Formula  Symmetry  System  Method  Mean nearest-neighbour (NN) separation for aluminum [Å]  Mean nearest-neighbour (NN) separation for gallium [Å]
monoclinic GaAlNP  #7  periodic 2/2 multilayer  DFT-PBE  1.961  2.062